Simulation summary

Crystal  Space group  Theory  Remark  Result
rhombohedral HgSSeZn  R3m  r²SCAN+rVV10  -  highest phonon frequency 329 cm-1; highest longitudinal phonon frequency at gamma 329 cm-1; mean phonon frequency 153 cm-1; Debye temperature of the mean phonon frequency 293 K; widest phonon gap 24 cm-1; zero point energy 28.4 meV/atom
orthorhombic Lu5O12Y3  I212121  DFT (r2SCAN)  -  highest phonon frequency 621 cm-1; highest longitudinal phonon frequency at gamma 621 cm-1; mean phonon frequency 316 cm-1; Debye temperature of the mean phonon frequency 605 K; widest phonon gap 14 cm-1; zero point energy 58.7 meV/atom
orthorhombic Ag3F8Ru  C222  DFT (r2SCAN)  has imaginary modes; may be too low, without LO-TO splitting  highest phonon frequency 620 cm-1
Ba3La4O9  R3  DFT (r2SCAN)  -  highest phonon frequency 596 cm-1; mean phonon frequency 213 cm-1; Debye temperature of the mean phonon frequency 408 K; widest phonon gap 11 cm-1; zero point energy 39.6 meV/atom; isochoric specific heat at 298 K 0.321 J/(g K)